zincblende silicon carbide, Rh atom occupying a Si lattice site (RhSi), defect charge +1, conc. 1E20 cm-3, temp. 300 K, relaxation-time approx., w/o free-carrier scattering / r²SCAN + T-matrix and Boltzmann transport (remark: this method missed its lab check on dopants that give free carriers; the defect's scattering is probably a little low; may not be converged in the phonon mesh) / frequency at which the cumulative κ_L reaches 50% of its total: 2.2 THz / phonon MFP Λ at κ_cum/κ_L = 50%: 1400 nm
magnesium oxide, Hf atom occupying a Mg lattice site (HfMg), defect charge +2, conc. 1E20 cm-3, temp. 300 K, relaxation-time approx., w/o free-carrier scattering / PBEsol (partly with r²SCAN force constants) + T-matrix and Boltzmann transport (remark: the same calculation in r2SCAN missed its lab check on dopants that give free carriers; the defect's scattering is probably a little low) / frequency at which the cumulative κ_L reaches 50% of its total: 6.7 THz / phonon MFP Λ at κ_cum/κ_L = 50%: 20 nm
corundum (aluminum oxide), As atom occupying an Al lattice site (AsAl), BTE-RTA, T = 300 K, off-centre As with q = -2, n_def = 1 × 10^20 cm^-3, phonon–electron scattering omitted / r²SCAN + T-matrix and Boltzmann transport (remark: this method missed its lab check on dopants that give free carriers; the defect's scattering is probably a little low) / frequency at which the cumulative κ_L reaches 50% of its total: 3.6 THz / phonon MFP Λ at κ_cum/κ_L = 50%: 46 nm
diamond (carbon), interstitial Cl (Cl(i)), defect charge -1, conc. 1E20 cm-3, temp. 300 K, relaxation-time approx., w/o free-carrier scattering / PBEsol (partly with r²SCAN force constants) + T-matrix and Boltzmann transport (remark: the same calculation in r2SCAN missed its lab check on dopants that give free carriers; from a small supercell, whose images affect the defect strongly) / frequency at which the cumulative κ_L reaches 50% of its total: 4.7 THz / phonon MFP Λ at κ_cum/κ_L = 50%: 2100 nm